{"formula": "FeCo2Pt (110)", "sg": "P4mm, No. 99", "case": "5.6 Å film", "xc": "r²SCAN", "mean density of states in a window of roughly ±0.2 eV centred on E_F [states/eV per atom]": 0.914, "degree of spin polarisation around E_F [%]": -64.07, "maximum local spin moment [μB]": 3.194}
{"formula": "Rh4NiSi2", "sg": "R-3m, No. 166", "xc": "r²SCAN", "remark": "doubtful: a missing or small moment may come from starting with too little spin, or none", "mean density of states in a window of roughly ±0.2 eV centred on E_F [states/eV per atom]": 0.721}
{"formula": "Ti2NbAl3 (11-20)", "sg": "P-3m1, No. 164", "case": "6.8 Å film", "xc": "BEEF-vdW", "mean density of states in a window of roughly ±0.2 eV centred on E_F [states/eV per atom]": 1.001}
{"formula": "NbW4Mo (010)", "sg": "Cmm2, No. 35", "case": "13.4 Å film", "xc": "GGA-PBEsol", "mean density of states in a window of roughly ±0.2 eV centred on E_F [states/eV per atom]": 0.627}
{"formula": "YIr2P2 (100)", "sg": "P4/nmm, No. 129", "case": "8.2 Å film", "xc": "r²SCAN", "mean density of states in a window of roughly ±0.2 eV centred on E_F [states/eV per atom]": 0.378}
{"formula": "Y3PtGa3Sn2 (10-10)", "sg": "P-62m, No. 189", "case": "12.5 Å film", "xc": "optB88-vdW", "remark": "doubtful", "mean density of states in a window of roughly ±0.2 eV centred on E_F [states/eV per atom]": 0.389}
{"formula": "CaPdAlSi2 (100)", "sg": "I-4m2, No. 119", "case": "6.1 Å film", "xc": "N12", "remark": "doubtful", "mean density of states in a window of roughly ±0.2 eV centred on E_F [states/eV per atom]": 0.504}
{"formula": "Sc4RhInGa2 (11-20)", "sg": "R-3m, No. 166", "case": "4.7 Å film", "xc": "GGA-PBEsol", "mean density of states in a window of roughly ±0.2 eV centred on E_F [states/eV per atom]": 1.007}
{"formula": "ZrNb2N", "sg": "P4/nmm", "case": "(101) surface, 9.4 Å film", "xc": "MS-B86bl", "mean density of states in a window of roughly ±0.2 eV centred on E_F [states/eV per atom]": 0.839}
{"formula": "TiVC", "sg": "I-4m2, No. 119", "xc": "GGA-PBEsol", "mean density of states in a window of roughly ±0.2 eV centred on E_F [states/eV per atom]": 0.568, "G_VRH [GPa]": 95.40, "Hill Young's modulus E_H [GPa]": 245.2, "single-crystal elastic constant C11 [GPa]": 426.7, "single-crystal elastic constant C12 [GPa]": 131.9, "single-crystal elastic constant C13 [GPa]": 89.47}
{"formula": "Ca3ZnAl3Sn2 (10-10)", "sg": "P-62m, No. 189", "case": "12.6 Å film", "xc": "r²SCAN+SOC", "mean density of states in a window of roughly ±0.2 eV centred on E_F [states/eV per atom]": 0.358}
{"formula": "Fe8N", "case": "(101) film, about 8 Å thick, with Al for the outermost Fe", "xc": "HSE", "mean density of states in a window of roughly ±0.2 eV centred on E_F [states/eV per atom]": 0.254, "degree of spin polarisation around E_F [%]": -16.17, "maximum local spin moment [μB]": 3.198}
{"formula": "Pd4Cu3Ga2", "case": "film, in (10-10) orientation,, about 7 Å thick (on the ordered crystal's own axes), with Mn for the outermost Cu", "xc": "GGA-PBEsol", "mean density of states in a window of roughly ±0.2 eV centred on E_F [states/eV per atom]": 0.438, "maximum local spin moment [μB]": 4.050}
{"formula": "Ti3Sn", "sg": "Cmcm", "case": "(010) surface, 10.4 Å film", "xc": "r²SCAN", "mean density of states in a window of roughly ±0.2 eV centred on E_F [states/eV per atom]": 1.304}
{"formula": "Cu2Sb2S5", "sg": "C2/m, No. 12", "case": "nanosheet, 1 layer", "xc": "rVV10", "mean density of states in a window of roughly ±0.2 eV centred on E_F [states/eV per atom]": 0.600}
{"formula": "InAu2SnBi", "sg": "C2/m, No. 12", "xc": "GGA-PBEsol", "mean density of states in a window of roughly ±0.2 eV centred on E_F [states/eV per atom]": 0.407}
{"formula": "VMoN (100)", "sg": "P4/nmm, No. 129", "case": "5.8 Å film", "xc": "GGA-PBEsol", "mean density of states in a window of roughly ±0.2 eV centred on E_F [states/eV per atom]": 0.775}
{"formula": "YTe2", "case": "film, in (100) orientation,, about 11 Å thick, with S for the outermost Te", "xc": "GGA-PBEsol", "remark": "doubtful", "mean density of states in a window of roughly ±0.2 eV centred on E_F [states/eV per atom]": 0.334}
{"formula": "protactinium dioxide (PaO2)", "sg": "Fm-3m, No. 225", "xc": "r²SCAN-L", "mean density of states in a window of roughly ±0.2 eV centred on E_F [states/eV per atom]": 0.845, "mean magnitude of the group velocity on the Fermi surface [10⁵ m/s]": 2.010}
{"formula": "MgRh4Zn3 (11-20)", "sg": "R-3m, No. 166", "case": "8.5 Å film", "xc": "r²SCAN", "remark": "doubtful", "mean density of states in a window of roughly ±0.2 eV centred on E_F [states/eV per atom]": 0.775}
{"formula": "VWRu", "case": "(100) film, about 8 Å thick, with Fe for the outermost Ru", "xc": "r²SCAN", "remark": "doubtful", "mean density of states in a window of roughly ±0.2 eV centred on E_F [states/eV per atom]": 0.917, "degree of spin polarisation around E_F [%]": -29.05, "maximum local spin moment [μB]": 2.941}
{"formula": "TiRh2Al3 (110)", "sg": "P4/mmm, No. 123", "case": "6.2 Å film", "xc": "r²SCAN+SOC", "mean density of states in a window of roughly ±0.2 eV centred on E_F [states/eV per atom]": 0.778}
{"formula": "TiTaNb2C3 (11-20)", "sg": "R3m, No. 160", "case": "4.7 Å film", "xc": "r²SCAN", "mean density of states in a window of roughly ±0.2 eV centred on E_F [states/eV per atom]": 0.596}
{"formula": "Ti2Nb2In", "sg": "C2/m, No. 12", "xc": "r²SCAN", "mean density of states in a window of roughly ±0.2 eV centred on E_F [states/eV per atom]": 1.055}
{"formula": "TiCoNiCu", "case": "(110) film, about 8 Å thick, with Mo for the outermost Cu", "xc": "r²SCAN", "mean density of states in a window of roughly ±0.2 eV centred on E_F [states/eV per atom]": 0.885}
{"formula": "Sc4Rh3Cu (110)", "sg": "P4/mmm, No. 123", "case": "9.0 Å film", "xc": "r²SCAN+SOC", "mean density of states in a window of roughly ±0.2 eV centred on E_F [states/eV per atom]": 0.655}
{"formula": "Hf4CN (100)", "sg": "I41md, No. 109", "case": "3.8 Å film", "xc": "BEEF-vdW", "mean density of states in a window of roughly ±0.2 eV centred on E_F [states/eV per atom]": 0.970}
{"formula": "CoPt3Ni2", "sg": "C2/m", "case": "(100) surface, 12.9 Å film", "xc": "r²SCAN", "mean density of states in a window of roughly ±0.2 eV centred on E_F [states/eV per atom]": 0.904, "degree of spin polarisation around E_F [%]": -57.12, "maximum local spin moment [μB]": 2.135}
{"formula": "Cr2Rh5 (001)", "sg": "C2/c, No. 15", "case": "6.7 Å film", "xc": "GGA-PBEsol", "mean density of states in a window of roughly ±0.2 eV centred on E_F [states/eV per atom]": 1.308, "degree of spin polarisation around E_F [%]": 18.59, "maximum local spin moment [μB]": 2.197}
{"formula": "MnFe2Ni (110)", "sg": "P4mm, No. 99", "case": "6.9 Å film", "xc": "GGA-PBEsol", "remark": "doubtful", "mean density of states in a window of roughly ±0.2 eV centred on E_F [states/eV per atom]": 1.218, "degree of spin polarisation around E_F [%]": -22.82, "maximum local spin moment [μB]": 3.343}
{"formula": "vanadium sesquioxide (V2O3)", "sg": "C2/m, No. 12", "case": "(100) slab, 5.0 Å film", "xc": "GGA-PBEsol", "mean density of states in a window of roughly ±0.2 eV centred on E_F [states/eV per atom]": 0.574}
{"formula": "Gd2CoAl4Ge2 (001)", "sg": "I4/mmm, No. 139", "case": "9.7 Å film", "xc": "HSE12s", "mean density of states in a window of roughly ±0.2 eV centred on E_F [states/eV per atom]": 0.346, "maximum local spin moment [μB]": 7.189}